Simulation summary

r²SCAN run on Y3Sc4 (Immm) finished: enthalpy of formation = 0.1 eV atom⁻¹
r²SCAN run on Cu3 Rh1 Sr2 (Fmmm, No. 69) finished: cell volume per atom = 22 Å³/atom
r²SCAN+rVV10 run on Fe1 In1 Se3 U1 (Cmcm, No. 63) finished: total DOS at the Fermi energy calculated with SOC = 0.50 per eV per atom
r²SCAN+rVV10 run on K6 O1 S6 Si2 (P21/c, No. 14) finished: 3p orbital population per S atom (occupied states) = 5.0, VBM-referenced center of mass of the occupied S 3p partial DOS = -1.16 eV
r²SCAN run on Nb2 O6 Y1 (C2/m, No. 12) finished: G-modulus = 57.5 GPa, Young's modulus = 151 GPa, Poisson ratio (ν) = 0.31, density = 5.03 g cm⁻³, K = 132 GPa, elastic anisotropy index Aᵁ = 0.92
r²SCAN+U run on CrVO3 (P1) finished: m_e* (DOS) = 2.6 m_e, effective density of states in the conduction band at 300 K = 1e+20 cm^-3, ΔE to next CB (same spin) = 0.11 eV, energy separation to the opposite-spin conduction band minimum = 0.29 eV, hole effective mass m_h* = 8.2 m_e, density of states effective mass of holes = 6.1 m_e
r²SCAN run on Mn1 Nb1 Ni9 V1 (R3m, No. 160) finished: Ni–Ni nearest-neighbor distance = 2.45 Å, NN V–Ni separation = 2.50 Å, NN Mn–Ni separation = 2.52 Å, NN Nb–Ni separation = 2.53 Å
r²SCAN+rVV10 run on Po2 Rb3 S2 Ta1 (Fmm2, No. 42) finished: VBM-referenced center of mass of the occupied S 3p partial DOS = -2.29 eV